Q: What does HSE06 give for Zn4Si4Bi6SbP (P1) (remark: doubtful: it includes the strain energy of another functional's geometry)?
A: The enthalpy of mixing ΔH_mix from the C2 end members Zn₂Si₂Bi₃Sb and Zn₂Si₂Bi₃P is 7.997 meV atom⁻¹.